{"formula": "substrate-free HfO2 film 6 cation layers thick, cut parallel to the (110) plane of the tetragonal P42/nmc crystal", "case": "hkl in the 3.6 × 3.6 × 5.2 Å cell setting, 3 H2O/26 Å² adsorbed on each face", "xc": "r2SCAN+rVV10", "remark": "not checked against measurements", "⟨d_bond⟩ in cation layer 1 from the surface (both faces averaged) [angstrom]": 2.184, "⟨d_bond⟩ in cation layer 2 from the surface (both faces averaged) [angstrom]": 2.122, "⟨d_bond⟩ in cation layer 3 from the surface (both faces averaged) [angstrom]": 2.148}
{"formula": "isolated slab with 16 metal-atom layers built from bulk P21/c ZrO2 in the (110) orientation", "case": "unpassivated", "xc": "r2SCAN+rVV10", "remark": "not checked against measurements", "⟨d_bond⟩ in cation layer 1 from the surface (both faces averaged) [angstrom]": 2.079, "⟨d_bond⟩ in cation layer 2 from the surface (both faces averaged) [angstrom]": 2.137, "⟨d_bond⟩ in cation layer 3 from the surface (both faces averaged) [angstrom]": 2.135, "⟨d_bond⟩ in cation layer 4 from the surface (both faces averaged) [angstrom]": 2.141, "⟨d_bond⟩ in cation layer 5 from the surface (both faces averaged) [angstrom]": 2.142, "⟨d_bond⟩ in cation layer 6 from the surface (both faces averaged) [angstrom]": 2.143}
{"formula": "a free-standing (110) film of 6 cation layers cut from tetragonal (P42/nmc) Hf0.5Zr0.5O2", "case": "indexed on a 3.6 × 3.6 × 5.2 Å cell, Hf and Zr in alternate planes, at -1.5% biaxial strain, bare", "xc": "r2SCAN+rVV10", "remark": "not checked against measurements; it may have no barrier to the lower form; only metastable", "⟨d_bond⟩ in cation layer 1 from the surface (both faces averaged) [angstrom]": 2.065, "⟨d_bond⟩ in cation layer 2 from the surface (both faces averaged) [angstrom]": 2.140, "⟨d_bond⟩ in cation layer 3 from the surface (both faces averaged) [angstrom]": 2.147}